cyclo[C(CCH)CHCHCHCH](ads) on IrAl(110), Al/Ir-terminated | RPBE//rev-vdW-DF2 (remark: the same calculation in rev-vdW-DF2 missed its lab check) | formation energy referenced to gas-phase CH$_{4}$ and H$_{2}$: 9.93 eV
H interstitial in amorphous In-W-O (In:W = 14:1), 156-atom sample no. 1, Fermi level at the conduction band minimum, against ½H2 | hybrid DFT (HSE06) (remark: a learned potential made the glass; not checked against measurements) | E$_{form}$ (q = +1, most stable site): -1.56 eV | ΔE$_{f}$(q = -1) at the lowest-energy site, with q = -1 limited to the hydride: 1.16 eV
homogeneous gas reaction MoO$_{2}$F$_{2}$ + SiH$_{4}$ → MoO(SiH$_{3}$)(OH)F$_{2}$ (addition route) | PBE0-D3(BJ)//ωB97X-D3(BJ) (remark: not checked against measurements) | enthalpy of activation at 298 K (singlet pathway, from separated reactants): 148.0 kJ/mol
trigonal YOF, interstitial Ru, with the pure elements as reservoirs | r2SCAN with HSE06 band edges (remark: a lower state may be missing; not checked against measurements) | formation energy with the Fermi level at midgap: 4.87 eV | favoured charge state with the Fermi energy at the middle of the band gap: 2 e
reactant complex of the gas-phase ligand exchange MoH2Cp2 + AlCl3 → MoH2CpCl + AlCpCl2, singlet | r2SCAN-D4//ωB97X-D3(BJ) (remark: not checked against measurements) | enthalpy at 298 K with respect to the infinitely separated reactants: -134.4 kJ/mol
amorphous indium gallium zinc oxide with an atomic ratio of In:Ga:Zn = 1:1:2, Ga atom (bonded to 4 O; 3.69 Å from the defect) at an O vacancy (charge 0; the missing O was bonded to 2 Ga and 1 Zn; nearest metals Ga at 1.5 Å, Ga at 1.8 Å, Ga at 3.2 Å, Zn at 3.3 Å and Zn at 3.4 Å) | DFT (r2SCAN) (remark: not checked against measurements; a learned potential made the glass; includes a lasting rearrangement of the glass; with the core hole its sign may differ) | initial-state gallium 1s core-electron binding energy minus its mean value in the film without defects: 0.12 eV | Ga 1s binding energy shift without final-state effects, relative to the same atom in the absence of the defect: 0.26 eV
clean Si(001)-2×1, reaction AsH2C(CH3)3(g) → AsHC(CH3)3* + H* (dissociative adsorption) at the two atoms of one dimer (bare Ge and bare Ge), 2.36 nm² cell | transition-state theory on HSE06-D3(BJ)//r2SCAN+rVV10 (remark: r2SCAN+rVV10 missed its lab check on barriers) | log₁₀ of the first-order rate constant for reaction from the adsorbed state, in s⁻¹, at 400 °C: 6.5 | log₁₀ of the first-order rate constant for reaction from the adsorbed state, in s⁻¹, at 600 °C: 7.9 | log₁₀ of the first-order rate constant for reaction from the adsorbed state, in s⁻¹, at 800 °C: 8.8 | log₁₀ of the first-order rate constant for reaction from the adsorbed state, in s⁻¹, at 1000 °C: 9.5
amorphous In-Ga oxide (In:Ga = 3:1), O atom (bonded to 3 In at 2.01 to 2.11 Å), defect-free, quenched sample 2 | LAK on r2SCAN geometries (remark: such values missed their lab check; a learned potential made the glass; the sign means little, as η is near 1) | ¹⁷O QCC (C_Q): -4.18 MHz
amorphous SiO$_{2}$ surface carrying 4.1 × 10¹⁴ OH/cm², band of the symmetric C-H stretch of CH3 bonded to Si (2 modes per cell) at the reacting site before the step O-H* + O-SiMe2(NMe2)* → (O)2SiMe2* + HNMe2 (earlier: SiMe2(NMe2)2 binds at O-H and loses NMe2 as HNMe2), 1.5 nm² cell | DFT (PBEsol) (remark: not checked against measurements; one small patch, and a learned potential made the glass; rough, from few k-points) | sum of the two in-plane components of the infrared intensity per cell: 2.7 km/mol
AlCl3 on Si(100)-(2×1) with each dimer atom capped by a single F, associative (non-dissociative) adsorption at 0.85 nm⁻² | r2SCAN+rVV10 (remark: not checked against measurements; counts from the monomer, though the vapour can be largely dimers; at best metastable, as a reacted form is lower in r2SCAN+rVV10) | adsorbate binding energy E$_{b}$ (more negative = stronger binding): -1.04 eV
gas-phase oxidative addition CuCp + NH3 → CuH(NH2)Cp | PBE0-D3(BJ)//ωB97X-D3(BJ) (remark: the same calculation in ωB97M-V missed its lab check on activation energies) | activation enthalpy ΔH‡ at 298 K for the triplet pathway from isolated reactants: 205.4 kJ/mol
gas-phase reaction Mn(iPr-fmd)2 → Mn(iPr-fmd) + iPr-fmd, iPr-fmd: N,N'-diisopropylformamidinato | a collision-limit estimate on PBE0-D3(BJ) (remark: not checked against measurements) | upper-limit estimate of log10(k$_{∞}$ / s⁻¹) at T = 200 °C: -21.5 | upper-limit estimate of log10(k$_{∞}$ / s⁻¹) at T = 300 °C: -14.1 | upper-limit estimate of log10(k$_{∞}$ / s⁻¹) at T = 400 °C: -8.8